Simulation summary

At the HSE06 hybrid DFT level, GaAl2B2Sb5 in R3m, No. 160 shows a calculated direct gap Eg,dir of 0.175 eV. According to HSE06 hybrid DFT, ordered K1.5Li1.5P in R-3m, No. 166 has a calculated direct gap Eg,dir of 2.016 eV. According to HSE06 hybrid DFT, marcasite FeS2 (external pressure of 8 GPa) has a calculated direct gap Eg,dir of 2.781 eV. According to RS-DDH, Zn3MoO6 in R3, No. 146 (-2% (0001) biaxial strain) has a calculated direct gap Eg,dir of 3.354 eV. At the HSE06 hybrid DFT level, Cs3TaS2Po2 in Fmm2, No. 42 shows a calculated direct gap Eg,dir of 2.427 eV. At the r²SCANh level, Cs2PdTe2 in Immm, No. 71 shows a calculated direct gap Eg,dir of 2.129 eV. At the GW (G0W0 from r²SCAN) level, PtO2 in P63mc (-1% biaxial strain in the (0001) plane) shows a calculated direct gap Eg,dir of 3.365 eV. According to r2SCAN meta-GGA, BaAgSeF in P4/nmm, No. 129 (uniaxially strained by +3% along [100], zero transverse strain) has a calculated direct gap Eg,dir of 1.609 eV. At the HSE12 level, ordered Al0.75Ga0.25O in P1, No. 1 (uniaxially strained by +2.4% along [001], zero transverse strain) shows a calculated direct gap Eg,dir of 3.864 eV. At the HSE06 hybrid DFT level, Be2CdZn2S5 in R3m, No. 160 shows a calculated direct gap Eg,dir of 3.223 eV and a hole effective mass mh* harmonically averaged over directions of 0.695 m0. According to PBEsol0+SOC, PbHg2ZnS4 in I-42m has a calculated direct gap Eg,dir of 2.855 eV. According to DSH, SrSnS2 in R-3m, No. 166 has a calculated direct gap Eg,dir of 2.079 eV. According to DFT-LDA, GeSi5C6 in C222, No. 21 has a calculated direct gap Eg,dir of 1.429 eV. According to HSE06 hybrid DFT, PNO in I212121 (-1.6% uniaxial strain along [100]) has a calculated direct gap Eg,dir of 7.213 eV. According to DD-RSH-CAM, CdSiN2 in I-42d, No. 122 (+2.4% (001) biaxial strain) has a calculated direct gap Eg,dir of 3.964 eV. At the HSE06 hybrid DFT level, Mg2LiGaS4 in I-42m, No. 121 shows a calculated direct gap Eg,dir of 4.397 eV and a hole effective mass mh* harmonically averaged over directions of 0.720 m0. According to r2SCAN meta-GGA, NaLa2TaO6 in P2_1/c, No. 14 (-0.8% (010) biaxial strain) has a calculated direct gap Eg,dir of 4.617 eV. According to HSE06 hybrid DFT, BAl2As3 in P3m1, No. 156 has a calculated direct gap Eg,dir of 1.208 eV. At the MS-B86bl level, YbOCl in R-3m, No. 166 (remark: 4f levels left out) shows a calculated direct gap Eg,dir of 5.390 eV. According to evGW0@r²SCAN, NaCd2AlSe4 in I-4 (at 2 GPa) has a calculated direct gap Eg,dir of 3.018 eV. According to HSEsol, cubic ZnSe (+4.5% uniaxial strain parallel to [110]) has a calculated direct gap Eg,dir of 2.079 eV. Experiment gives unstrained ZnSe (sphalerite, F-43m) a band gap of 2.58 eV (at Γ). According to DD-r²SCANH, KLaTi2O6 in P4/mmm, No. 123 has a calculated direct gap Eg,dir of 3.814 eV. According to HSE06 hybrid DFT, CsH2N in Cm, No. 8 has a calculated direct gap Eg,dir of 3.166 eV. At the r²SCANh level, BaMg3Te4 in Pm-3m, No. 221 shows a calculated direct gap Eg,dir of 0.774 eV.